First-principles data

Within r2SCAN+rVV10, the reaction O-Hf(NEtMe)3* + NH3 → O-Hf(NH2)(NEtMe)2* + HNEtMe (co-reactant's ligand exchange; following O-H* + Hf(NEtMe)4 → O-Hf(NEtMe)3* + HNEtMe; the grafted Hf is bonded to one O and one OH of the surface) on hydroxylated (101) surface of α-cristobalite SiO2, 4.9 OH nm⁻², all single silanols (1.63 nm² surface cell) (remark: not checked against measurements; includes a rearrangement after desorption; other bonds change too) is found to have an energy required to desorb the gaseous product of -1.10 eV.